Computed values

Crystal & Symmetry & Functional & Formation energy per atom [eV per atom] \\
\hline
SrLiN & I4mm & LDA & -0.21 \\